Calculated properties

A defect pair of zirconium incorporated on the aluminum sublattice and beryllium incorporated on the aluminum sublattice (Zr_Al–Be_Al) in wurtzite AlN (charge +1, spin 1/2, about C1 symmetry, nucleus: N with 3 Al at 1.88 to 1.89 Å, with the most spin) was studied in DD-PBE0 on HSE06 geometries, where its isotropic part of the nitrogen-14 hyperfine tensor equals 22.0 MHz, its ¹⁴N anisotropic hyperfine constant b (A∥ = a + 2b) equals 35.5 MHz, its ¹⁴N NQCC equals 5.69 MHz and its ∫(ρ↑ − ρ↓) dV over the atom's Voronoi cell equals 0.768 electrons.